Within r²SCAN, a neutral In-on-Mn antisite in InMn2LiTe4 (space group I-42m, #121) (pure-element reservoirs, 32-atom supercell) is found to have a ΔEf of 1.02 eV.

A neutral N interstitial defect in Ti2CO (space group R-3m, #166) (pure-element reservoirs, 28-atom supercell) was studied in PBEsol, where its ΔEf equals 1.51 eV.